Formula & Space group & Case & Method & Remark & Result \\
\hline
Te interstitial impurity inside a free-standing trigonal-prismatic (2H) MoTe$_{2}$ monolayer & - & - & r2SCAN+rVV10+SOC & the same atoms are lower as another defect; such values missed their lab check & (0/+1) CTL above the VBM 0.21 eV; (0/+1) CTL below the CBM 0.83 eV; (+1/0) charge transition level relative to the vacuum level -4.74 eV; (-1/0) CTL above the VBM 1.01 eV; (-1/0) CTL below the CBM 0.02 eV; (0/-1) charge transition level relative to the vacuum level -3.93 eV \\
PH$_{3}$/GaN(0001) with NH$_{2}$ and NH$_{3}$ on the top-layer Ga atoms in a 3:1 ratio & - & molecularly adsorbed at 0.95 per nm² & r2SCAN+rVV10 & the slab has an unscreened polarization field & sum of the net atomic Bader charges over the adsorbate 0.00 e; adsorption-induced change in vacuum level, ΔE$_{vac}$ -0.07 eV \\
Zn$_{2}$SiO$_{4}$ in the amorphous state & - & reaction Zn-O + H2O → Zn-OH + H-O of one molecule with one Zn-O bond, at one 1.88 Å bond in a linkage with Zn–O–Si angle 145°, chosen for a low saddle-point energy, nearest neighbours 5 O for the attacked Zn and 1 Si plus 1 Zn for the leaving O & r2SCAN+rVV10 & this method missed its lab check on reaction energies; a learned potential made the glass; other bonds change too; the search is unsure in glasses with a metal; the molecule falls apart with no barrier; includes a lasting rearrangement of the glass; includes a settling of the glass itself & reaction energy ΔE referenced to the isolated molecule and the bare glass, negative if favorable -1.33 eV \\
interstitial H in the subsurface of Si-terminated tetragonal MoSi$_{2}$(112) & - & H areal density 1.2 nm⁻², energetically preferred site in the top 2.15 Å of the solid & r2SCAN+rVV10 on rescaled rev-vdW-DF2 geometries & the same calculation in rev-vdW-DF2 missed its lab check on pure metals & dissolution energy of hydrogen (reference: 0.5 H$_{2}$ gas, negative means exothermic) 0.72 eV; energy with respect to surface-adsorbed H 1.36 eV \\
F/Ge(100)-(2×1) with F-Ge-Ge-F dimers & - & etch step (*Ge)2(*GeF)GeF + F2(g) → (*Ge)2GeF2 + *GeF2 (F2 breaking the Ge-Ge dimer bond), simulation cell of 1.28 nm² & RPBE//r2SCAN+rVV10 & not checked against measurements & reaction energy from separated reactants to product -5.74 eV \\
surface reaction CH$_{2}$CH_ads → CH$_{2}$_ads + CH_ads on TaSi$_{2}$(10$\bar{1}$2), Si termination & - & - & harmonic transition-state theory on optB88-vdW//rev-vdW-DF2 & the same calculation in rev-vdW-DF2 missed its lab check on barriers & log10 of the forward rate coefficient in s⁻¹ at 200 °C 5.9; log10 of the forward rate coefficient in s⁻¹ at 300 °C 7.1; log10 of the forward rate coefficient in s⁻¹ at 400 °C 8.0 \\
V_O defect in the interface region of a-ZrO$_{2}$ on a-SiO$_{2}$ & - & 5.4 Å into the amorphous SiO2 from interface 1, total charge 0, reaction: Si-Si + H2 → Si-H + H-Si & r2SCAN+rVV10 & one path at one site in one model; may include a change elsewhere in the stack; not checked against measurements & forward energy barrier 2.38 eV; reverse energy barrier 2.29 eV; ΔE = E$_{final}$ − E$_{initial}$ 0.09 eV \\
short-circuited W(110)/Hf$_{0.5}$Zr$_{0.5}$O$_{2}$(001)/W(110) capacitor with a polar Pca2_1 film & - & bcc tungsten constrained to the film's in-plane cell, ordered alloy 8 cationic layers thick, one domain, sharp interfaces, 1/2 surplus fluorine per outer-layer cation on the top-electrode side, polarization defined against cubic fluorite and pointing away from that side & PBEsol on r2SCAN+rVV10 geometries & not checked against measurements; includes any change in the interface's reconstruction & energy change from the stoichiometric interface (relative to F2 at 0 K, uncorrected) -3.60 eV per F added \\
gaseous AsOF & - & name: fluorooxoarsenic & ωB97M-V//ωB97X-D3(BJ) & - & As 4p component of the MO hosting the attached electron after geometry relaxation of the anion 69 %; O 2p component of the MO hosting the attached electron after geometry relaxation of the anion 24 %; root-mean-square (RMS) radius of the orbital occupied by the extra electron in the geometry-optimized anion 1.8 Å \\
solid Zr(C15H28N3)(hmds)(NMe2)2 (C15H28N3 has SMILES CN(C)C(=NC1CCCCC1)[N-]C1CCCCC1) & - & molecular crystal, SG P$\bar{1}$, 2 f.u./primitive cell & rev-vdW-DF2 & - & Zr-N bond length (avg.) 2.175 Å; nearest H–H distance between neighbouring molecules 2.09 Å; shortest intermolecular C···H distance 2.80 Å; nearest C–C distance between neighbouring molecules 3.64 Å \\
C & Fd-3m & As on C's site next to interstitial C, charge 0, Cs symmetry & DFT (r2SCAN) & the defect's name may not fit its relaxed structure; the defect has a further local mode, which wasn't calculated & length of the defect's shortest C-C bond 1.326 Å; total spin moment m$_{spin}$ 1 Bohr magnetons \\
CaPdIn & Pnma & crystal structure from r2SCAN, cell edges b, a, c in order of increasing length & r2SCAN + Boltzmann transport with a constant relaxation time & this method missed its lab check on Hall coefficients for a constant mean free path; a component's sign depends on the scattering that is assumed; so anisotropic that a polycrystal's value can lie far from the mean & ordinary Hall coefficient R$_{0}$ at 295 K in a weak field parallel to a (negative for electron-like carriers) 4.88 ×10⁻¹⁰ m³/C; ordinary low-field Hall coefficient R$_{H}$ for B ∥ b at 295 K (negative for electrons) 1.09 ×10⁻¹⁰ m³/C; R$_{H}$ (ordinary, B → 0, B ∥ c, T = 295 K, negative if electron-like) 1.57 ×10⁻¹⁰ m³/C; direction-averaged ordinary low-field Hall coefficient R$_{H}$ at 295 K (negative for electrons) 2.51 ×10⁻¹⁰ m³/C \\
Si$_{0.5}$Ge$_{0.5}$(100)-(2×1), one H per dimer atom, with 4.9 H per nm² then replaced by I & - & removal of one surface atom as SiI4(g), surface area of 1.23 nm² per cell & rev-vdW-DF2//r2SCAN+rVV10 & not checked against measurements; an upper bound; one random arrangement of the alloy & minimum removal energy over the sites sampled, any ligands coming from the surface 4.21 eV \\
isolated system of one neutral manganese atom and one neutral lutetium atom & - & zero of energy at infinitely separated atoms, lowest electronic state obtained & scalar-relativistic PBE0 & not checked against measurements & energy relative to the separated atoms at R = 0.7 Å 639.8 eV; energy relative to the separated atoms at R = 0.8 Å 355.8 eV; energy relative to the separated atoms at R = 0.9 Å 202.7 eV; energy relative to the separated atoms at R = 1 Å 118.9 eV; energy relative to the separated atoms at R = 1.1 Å 71.27 eV; energy relative to the separated atoms at R = 1.2 Å 43.12 eV \\
ZrO$_{2}$:Si (Pca2₁, Si on 3.12% of cation sites) & - & 0 GPa, Zr$_{31}$SiO$_{64}$ quasirandom supercell, single configuration, single domain, 1-axis on the long axis, 3-axis on the polarization vector as defined from cubic fluorite & DFT (LDA) & not checked against measurements & e$_{33}$ -1.86 C/m²; e$_{31}$ -1.49 C/m²; e$_{32}$ -1.84 C/m²; e$_{15}$ -0.26 C/m²; e$_{24}$ 0.99 C/m² \\
Si2N2O & Cmc21 & P on Si's site next to interstitial H, charge -1, spin 1/2, about C1 symmetry, nucleus: P with 1 O at 1.63 Å and 1 N at 1.76 Å, part of the defect and with the most spin & hybrid DFT (HSE06) & this charge is never the stable one & atomic spin population (Voronoi partitioning) 0.676 electrons; spin-up minus spin-down s occupation in the atom's PAW sphere 0.019 electrons; p-orbital spin population in the atom's PAW sphere 0.409 electrons; d contribution to the site's PAW-sphere spin magnetisation 0.009 electrons \\
clean TiN(100) & - & (2,4-dimethylpentadienyl)(ethylcyclopentadienyl)ruthenium adsorbed on a full inhibitor layer of acetylacetone (enol) (bound by Hacac → C5H7O2* + ½ H2; 3.4 per nm²), 1.78 nm² slab cell, gas phase at 10 Pa & transition-state theory on r2SCAN+rVV10 & not checked against measurements; its electronic state is in doubt; with estimated vibrations & log10 θ$_{mol}$,eq (fractional, non-reactive) at 250 °C -10.0 \\
clean (110) surface of tungsten & - & O atom (in C8H10O2Ru; bonded to C, and to 2 W of the surface) of the adsorbed product of the step Ru(dmbd)(CO)3 → Ru(dmbd)(CO)2* + CO* (dmbd = 2,3-dimethylbutadiene), coverage 0.88 × 10¹⁴ cm⁻² & r2SCAN on r2SCAN+rVV10 geometries & the product may have lower forms & initial-state Bader charge of O (no core hole) -1.16 e; Q$_{Bader}$ of O (final state, incl. core-hole charge) -0.77 e; core-hole-induced increase in the adsorbate's Bader electron count (overestimates CT) 0.80 \\
near-interfacial V_O defect containing 2 added H atoms, a-Al$_{2}$O$_{3}$ on a-InGaZnO$_{4}$ & - & 1.4 Å into the a-Al$_{2}$O$_{3}$ from interface 2 & hybrid DFT (HSE06) & one site in one model; the passivant doesn't stay bonded at the defect; includes a wider rearrangement of the stack; an unsure charge correction; this method missed its lab check & thermodynamic charge-state transition energy (+4/+2) measured from the valence band top of amorphous InGaZnO$_{4}$ 2.48 eV \\
gaseous Sn(OtBu)4 & - & - & PBE0-D3(BJ) & - & dipole moment of the molecule, μ 0.01 D; HOMO eigenvalue -7.60 eV; calculated HOMO–LUMO gap 6.74 eV; zero-point correction 1319.0 kJ mol⁻¹; standard molar entropy at 298 K 757 J/(mol K); ω of the strongest IR band (harmonic) 976 cm^-1 \\
gas-phase reaction Ta(NtBu)(OiPr)3 → Ta(NtBu)H(OiPr)2 + Me2CO & - & - & transition-state theory on ωB97M-V//PBE0-D3(BJ) & not checked against measurements; the saddle lies below the separated products & lg(k∞/s⁻¹) at T = 200 °C -7.5; lg(k∞/s⁻¹) at T = 300 °C -3.7; lg(k∞/s⁻¹) at T = 400 °C -1.0 \\
reaction Ru(CH2CHCH2)2(cod)* + O* → Ru(CH2CHCH2)2* + cyclo[CH(O)CH2CH2CHCHCH2CH2CH]* on Ru(0001) & - & cod: 1,5-cyclooctadiene & rev-vdW-DF2 & this method puts whole depositions too far uphill & reaction energy with each species adsorbed separately -1.52 eV \\
amorphous In-Ga-Zn oxide (In:Ga:Zn = 1:2:1) & - & O atom (bonded to 3 Ga; 2.73 Å from the defect) at interstitial H (charge -1; as a hydroxyl; nearest metals In at 2.6 Å, Ga at 2.6 Å, In at 2.6 Å, Ga at 2.9 Å and Ga at 3.3 Å) & DFT (r2SCAN) & such values missed their lab check; a learned potential made the glass; metals trap two of the electrons, and in HSE06 such forms are almost never as stable as charge +1; includes a lasting rearrangement of the glass & C_Q(¹⁷O) 5.86 MHz; η$_{Q}$ 0.44 \\
TiCl$_{4}$ on hydroxylated monoclinic HfO$_{2}$($\bar{1}$11) with 2.3 terminal and 2.3 bridging OH per nm² & - & molecularly adsorbed at 0.76 per nm² & ωB97M-V//r2SCAN+rVV10 & not checked against measurements; a bond of the surface opens & E$_{ads}$ (negative for stable adsorption) -2.60 eV \\